Simulation summary

Formula	Space group	Theory	Result
BaAu₄Ge₂	C2/m	r2SCAN meta-GGA	Au quadrupolar coupling constant CQ (absolute value) 298 MHz; max. NQR freq. (Au) 154 MHz
LaMg₈Ir₄	I4/mmm	r2SCAN meta-GGA	Ir quadrupolar coupling constant CQ (absolute value) 817 MHz; max. NQR freq. (Ir) 409 MHz
ScOsGe	P-62m	r2SCAN meta-GGA	Os quadrupolar coupling constant CQ (absolute value) 486 MHz; max. NQR freq. (Os) 247 MHz
La₂Pt₄AuAl₃	P-4m2	r2SCAN meta-GGA	Au quadrupolar coupling constant CQ (absolute value) 0.696 MHz; max. NQR freq. (Au) 0.348 MHz
Cs₂Au₂GeS₄	Fddd	r2SCAN+rVV10	Au quadrupolar coupling constant CQ (absolute value) 696 MHz; max. NQR freq. (Au) 357 MHz
Mg₂IrGa₃	P6₃/mmc	r2SCAN meta-GGA	Ir quadrupolar coupling constant CQ (absolute value) 225 MHz; max. NQR freq. (Ir) 113 MHz
HfNiRhIr	Pmmm	r2SCAN meta-GGA	Ir quadrupolar coupling constant CQ (absolute value) 201 MHz; max. NQR freq. (Ir) 115 MHz
MgHf₂Zn₆	P6/mmm	r2SCAN meta-GGA	Hf quadrupolar coupling constant CQ (absolute value) 1955 MHz; max. NQR freq. (Hf) 419 MHz; electric field gradient (EFG) Vzz at zinc nuclei -6.67 ×10²¹ V/m²; EFG asymmetry (Zn) 0.47; Zn quadrupolar coupling constant CQ (absolute value) 19.7 MHz; max. NQR freq. (Zn) 5.67 MHz
Mg₂IrGe₂	P4/mbm	r2SCAN meta-GGA	Ir quadrupolar coupling constant CQ (absolute value) 584 MHz; max. NQR freq. (Ir) 292 MHz
ZrAuAl	P6₃mc	r2SCAN meta-GGA	Au quadrupolar coupling constant CQ (absolute value) 98.4 MHz; max. NQR freq. (Au) 49.2 MHz
LaIrGa₂	P2₁/m	r2SCAN meta-GGA	Ir quadrupolar coupling constant CQ (absolute value) 432 MHz; max. NQR freq. (Ir) 228 MHz
La₂Pd₃AuZn₄	P-4m2	r2SCAN meta-GGA	Au quadrupolar coupling constant CQ (absolute value) 93.1 MHz; max. NQR freq. (Au) 46.6 MHz
SrAuSn₃	Cmmm	r2SCAN meta-GGA	Au quadrupolar coupling constant CQ (absolute value) 107 MHz; max. NQR freq. (Au) 53.8 MHz
LaIrF₆	P-31c	r2SCAN meta-GGA	Ir quadrupolar coupling constant CQ (absolute value) 36.7 MHz; max. NQR freq. (Ir) 18.3 MHz
LaAuSi	Immm	r2SCAN meta-GGA	Au quadrupolar coupling constant CQ (absolute value) 642 MHz; max. NQR freq. (Au) 321 MHz
KOs₂O₈	P-1	r2SCAN+rVV10	Os quadrupolar coupling constant CQ (absolute value) 181 MHz; max. NQR freq. (Os) 92.4 MHz